DFT results

1. As2 Ni1 U1 (space group P4/nmm): r²SCAN volume 18 Å³/atom
2. Mn3FeP4 (space group Cc): r²SCAN volume 12 Å³/atom
3. F8 Na2 W1 (space group I422), non-spin-polarized: r²SCAN volume 17 Å³/atom
4. Al(IO3)3 (space group P63): r2SCAN+rVV10 volume 14 Å³/atom
5. Bi1 Sb1 Ti6 (space group F4132): GGA-PBE volume 18 Å³/atom
6. H5 Nb4 (space group P-43m): r²SCAN volume 10 Å³/atom
7. Co6IrPt (space group Fm-3m): r²SCAN volume 12 Å³/atom
8. B1 Cu1 S3 (space group P21/c): r²SCAN volume 18 Å³/atom